Calculated properties

Compound; Space group; System; Method; Surface energy [J/m²]
orthorhombic AgAu2InMg2Y3; Amm2; (110) surface plane, thickness t = 5.8 Å; r²SCAN; 1.24
orthorhombic Cs2I3Rb; Immm; (100) surface plane, thickness t = 5.3 Å; HSE06; 0.13